First-principles data

LaPd3Al2 (space group P6/mmm) / r²SCAN / density: 7.75 g/cm³ / energy above competing phases: 15 meV/atom / cohesive energy: 4.80 eV/atom / states at Fermi level: 0.50 per eV per atom
LaMgZn<sub>2</sub> (space group Cmcm) / r²SCAN / density: 5.30 g/cm³ / energy above competing phases: 40 meV/atom / cohesive energy: 2.45 eV/atom / states at Fermi level: 0.78 per eV per atom
KV3O6(SeO3)2 (space group P63) / r2SCAN+rVV10 / density: 3.71 g/cm³ / energy above competing phases: -13 meV/atom / cohesive energy: 5.05 eV/atom
HgSe<sub>3</sub>S<sub>3</sub> (space group P-1) / r2SCAN+rVV10 / density: 4.67 g/cm³ / energy above competing phases: 108 meV/atom / cohesive energy: 2.55 eV/atom
Hf<sub>9</sub>Nb<sub>3</sub>Re<sub>2</sub> (space group P6<sub>3</sub>/mmc) / r²SCAN / density: 13.00 g/cm³ / energy above competing phases: 58 meV/atom / cohesive energy: 6.63 eV/atom / states at Fermi level: 0.97 per eV per atom
CoNi (space group P4/nmm) / r²SCAN / density: 9.17 g/cm³ / energy above competing phases: 14 meV/atom / cohesive energy: 4.69 eV/atom / states at Fermi level: 0.81 per eV per atom
TiVO<sub>4</sub> (space group Cm) / r2SCAN+U / density: 3.99 g/cm³ / energy above competing phases: 23 meV/atom
Cs2TlAgCl6 (space group Fm-3m) / r2SCAN+rVV10 / density: 4.52 g/cm³ / energy above competing phases: -29 meV/atom / cohesive energy: 3.05 eV/atom / states at Fermi level: 0.03 per eV per atom
Sr2NiIrO6 (space group Fm-3m) / r²SCAN / density: 7.18 g/cm³ / cohesive energy: 5.17 eV/atom
Sr<sub>2</sub>CuO<sub>2</sub>F<sub>2</sub> (space group Cmce) / r²SCAN / density: 5.17 g/cm³ / energy above competing phases: 51 meV/atom / cohesive energy: 5.01 eV/atom
Li<sub>3</sub>Ni<sub>2</sub>SbO<sub>6</sub> (space group C2/m) / GGA-PBE / density: 5.11 g/cm³ / energy above competing phases: 49 meV/atom / cohesive energy: 4.43 eV/atom
KIn4Cl5 (space group P-1) / r2SCAN+rVV10 / density: 3.71 g/cm³ / cohesive energy: 3.03 eV/atom
tetragonal Na<sub>2</sub>ZnSnS<sub>4</sub> / r²SCAN / density: 3.03 g/cm³ / energy above competing phases: 28 meV/atom / cohesive energy: 3.33 eV/atom
CsHgSbTe<sub>3</sub> (space group P2<sub>1</sub>/m) / r2SCAN+rVV10 / density: 6.13 g/cm³ / energy above competing phases: 9 meV/atom / cohesive energy: 2.47 eV/atom
LiMgSbO4 (space group C2/m) / r²SCAN / density: 4.96 g/cm³ / energy above competing phases: 39 meV/atom / cohesive energy: 4.60 eV/atom
K<sub>5</sub>As<sub>2</sub>O<sub>4</sub>(N<sub>3</sub>)<sub>3</sub> (space group P1) / r2SCAN+rVV10 / density: 2.57 g/cm³ / energy above competing phases: 139 meV/atom / cohesive energy: 4.02 eV/atom